First-principles data

LDA (VWN) gives HfZrO4 (P-4m2) (+6.75% shear strain between [001] and [110]) a calculated minimum direct band gap of 4.283 eV.
DFT (r2SCAN) predicts that hexagonal Ni2Ge (P63/mmc) (+2% uniaxial deformation along [0001]) has a N(E) within ~0.2 eV of EF of 0.585 states/eV per atom.
SevenNet-0 (machine-learned potential) predicts that rhombohedral Sc2In2Al3N7 (R3m) ((0001) biaxial strain, ε = +3%) has a cell volume per atom of 11 A^3/atom.
hybrid DFT (HSE06) gives trigonal Rb4GaVF12 (P-3m1) (-3% uniaxial deformation along [0001]) a calculated minimum direct band gap of 2.712 eV.
DFT (PBE) predicts that CuCo4InS8 (F-43m) (at 4 GPa) has a cell volume per atom of 16 A^3/atom.
MACE-MPA-0 (machine-learned potential) predicts that trigonal ordered Ta1.5Nb1.5CB2 (P-3m1) has a formation energy from the elements of -0.6 eV/atom.
DFT (PBE) predicts that SnSiGe2 (C2/m) (+2% biaxial strain in the (001) plane) has a cell parameter a of 14.16 Å, a b lattice parameter of 4.244 Å, a lattice parameter c of 7.155 Å, a density of 4.591 g/cc, a mean NN distance of 2.507 Å and a minimum first-shell coordination distance d_min of Ge of 2.430 Å.
PET-MAD-S 1.6 (machine-learned potential) predicts that NbC2 (P6/mmm) (remark: doubtful: it relaxed to a cell whose proportions differ from the given one's by over 8%) has an elastic stiffness coefficient c11 of -574.9 GPa, an elastic stiffness coefficient c12 of 1085 GPa, an elastic stiffness coefficient c13 of 183.0 GPa, an elastic stiffness coefficient c33 of 348.6 GPa and an elastic stiffness coefficient c44 of 43.94 GPa.
DFT (PBEsol) predicts that ScBSb2 (P3m1) has a formation energy from the elements of 0.2 eV/atom.
DFT (PBE) gives tetragonal WTaC2 (P4/mmm) (lattice fixed to that of NbTaC2) a N(E) within ~0.2 eV of EF of 0.429 states/eV per atom, an average electron speed at the Fermi level of 7.866 10⁵ m/s, a shear modulus (VRH average) of 185.0 GPa, a Young's modulus (Voigt–Reuss–Hill average) of 459.4 GPa, an elastic stiffness coefficient c11 of 526.0 GPa and an elastic stiffness coefficient c12 of 253.1 GPa.
DFT (PBEsol) gives CrB-type NiB (-1.5% uniaxial deformation along [001]) a N(E) within ~0.2 eV of EF of 0.280 states/eV per atom, an average electron speed at the Fermi level of 4.739 10⁵ m/s, an energy difference ΔE with respect to the unstrained lattice of 1.559 meV per atom and a σ_uniaxial (tensile > 0) of -4.233 GPa.
GLLB-SC predicts that rhombohedral ordered Cd0.5Zn0.5Te (R3m) has a hole effective mass (harmonic mean over directions) of 0.192 m0.
DFT (r2SCAN) gives monoclinic ordered InP0.25As0.75 (Cm) a density of 5.341 g/cc, a mean NN distance of 2.604 Å, a cell parameter a of 15.88 Å, a b lattice parameter of 4.275 Å, a lattice parameter c of 7.403 Å and a conventional-cell β of 117.8 deg.
SCAN gives orthorhombic Zn3SSe2 (Imm2) (remark: doubtful: it includes the strain energy of another functional's geometry) a formation energy from the elements of -0.8 eV/atom.
PBEsol+U predicts that tetragonal LiLaV2O7 (I-4m2) (+3% uniaxial deformation along [110]) has a cell volume per atom of 12 A^3/atom.
r2SCAN+rVV10 predicts that orthorhombic ordered AgGa0.5Al0.5S2 (Aem2) has an electron effective mass m* of 0.21 m0.
GFN1-xTB (tight binding) predicts that AlB3N4 (Imm2) (at 3 GPa) has a cell volume per atom of 10 A^3/atom.
PET-OMat-S (machine-learned potential) gives tetragonal CoPt2Fe (P4/mmm) a formation energy from the elements of -0.2 eV/atom.
PET-OMAD-S (machine-learned potential) predicts that cubic Hf3N4 (I-43d) has a cell volume per atom of 15 A^3/atom.
MACE-MPA-0 (machine-learned potential) predicts that PtRhCo2 (R-3m) has a compression modulus of 228 GPa.
PBE+D3(BJ) predicts that In2Ga6Se5S3 (P3m1) (at 1.5 GPa) has a volume strain εV of -4.213 %.
DFT (PBE) gives orthorhombic CaSnTi2O6 (Amm2) a hole effective mass (harmonic mean over directions) of 1.128 m0.
rVV10 gives an ultrathin sheet of Fe2AsI (remark: doubtful) a work function Φ of 5.3 eV.
revPBE+D3(BJ) predicts that trigonal ZnGeN2 (P3m1) has a lowest Γ-point phonon frequency excluding acoustic modes (imaginary reported as negative) of 121.7 cm^-1.
DFT (r2SCAN) predicts that TiWC (P3m1) has a calculated bandgap of 0.0 eV.
MACE-MPA-0 (machine-learned potential) predicts that rhombohedral ordered MnS0.5Se0.5 (R-3m) ((11-20) biaxial strain, ε = +3.6%) (remark: not the ground state) has a cell volume per atom of 19 A^3/atom.
DFT (r2SCAN) predicts that orthorhombic YSc2In2N5 (Imm2) ((001) biaxial strain, ε = -1%) has an electron effective mass m* of 0.32 m0.
DFT (PBE) gives orthorhombic MoSb2 (Pnnm) a calculated bandgap of 0.0 eV.
PBE+U gives tetragonal Rb2CaMnF6 (P4/mmm) a cell parameter a of 4.426 Å and a lattice parameter c of 8.771 Å.
DFT (PBEsol) predicts that orthorhombic ordered FeSn0.25Ge1.75 (Amm2) ((100) biaxial strain, ε = +1%) has a maximum first-shell bond length around tin of 3.193 Å and a (100) out-of-plane strain of -0.502 %.
PBE+D3(BJ) predicts that rhombohedral BiSb7Te12 (R3m) ((0001) biaxial strain, ε = +1%) has a cell volume per atom of 32 A^3/atom.
PET-OMat-S (machine-learned potential) predicts that PtPb4 (Ccce) has a formation energy from the elements of -0.1 eV/atom.